First-principles data

Q: What does DFT-HSE06 give for Ge on Al's site in wurtzite AlN (P63mc) (charge 0, spin 1/2, about Cs symmetry, nucleus: Ge with 4 N at 1.97 to 2.00 Å, part of the defect and with the most spin) (remark: this charge is never the stable one; the isotropic part lacks core polarization)?
A: The ⁷³Ge principal hyperfine coupling constant of smallest magnitude is -580 MHz, the intermediate-magnitude principal value of the ⁷³Ge hyperfine tensor is -580 MHz and the ⁷³Ge A-tensor eigenvalue of largest magnitude is -604 MHz.